Computed values

| formula | system | theory | remark | intensity-weighted average harmonic wavenumber [1/cm] | anharmonic frequency (Morse estimate) [1/cm] | harmonic frequency with H replaced by D [1/cm] |
|---|---|---|---|---|---|---|
| α-cristobalite SiO2(101) with a single-silanol density of 4.9 nm⁻² | band of the symmetric C-H stretch of CH3 bonded to C (6 modes per cell) at the reacting site after the step O-H* + Hf(OiPr)4 → O-Hf(OiPr)3* + iPrOH, in-plane cell area of 1.6 nm² | r2SCAN+rVV10 | such values missed their lab check in r2SCAN+rVV10; the product may have lower forms | 3013 | 2884 | 2165 |